Computed values

Within DFT-PBEsol, FeNTi<sub>3</sub> in Cmcm, orthorhombic is found to have a ΔH<sub>f</sub> of -0.99 eV/atom.
BaLa<sub>2</sub>Pt in R-3m, rhombohedral was studied in DFT-HSE06 (remark: doubtful: it includes the strain energy of another functional's geometry), where its ΔH<sub>f</sub> equals -0.60 eV/atom.
Al<sub>4</sub>InN<sub>5</sub> in I-4, tetragonal was studied in r2SCAN+SOC, where its ΔH<sub>f</sub> equals -1.28 eV/atom.
Within r2SCAN-L, AgAl<sub>8</sub>Co<sub>6</sub>Ir in Pm-3m, cubic (remark: doubtful: it includes the strain energy of another functional's geometry) is found to have a ΔH<sub>f</sub> of -0.52 eV/atom.